[r2SCAN] Yb2InPb2 (Cmmm): K0 = 45 GPa
[r2SCAN] monoclinic LiTbMo2O8 (C2): K0 = 74 GPa
[r2SCAN] orthorhombic ThCoB4 (Cmmm): K0 = 203 GPa
[r2SCAN+rVV10] rhombohedral ZrNF (R-3m): K0 = 193 GPa
[r2SCAN] monoclinic ZnAu2O4 (C2/c): K0 = 123 GPa
[r2SCAN+rVV10] PbF4 (R-3c): K0 = 23 GPa
[r2SCAN] orthorhombic Mn8Al3B6 (Cmmm), nonmagnetic calculation: K0 = 252 GPa
[r2SCAN+rVV10] orthorhombic K2NaGaP2 (Ibam): K0 = 29 GPa
[r2SCAN] orthorhombic Cr4AlB4 (Immm): K0 = 244 GPa
[r2SCAN] Mg2TaN3 (C2/c): K0 = 159 GPa
[r2SCAN] orthorhombic LuMgNi2B8 (Amm2): K0 = 202 GPa
[r2SCAN] rhombohedral BaBeSiO4 (R3): K0 = 96 GPa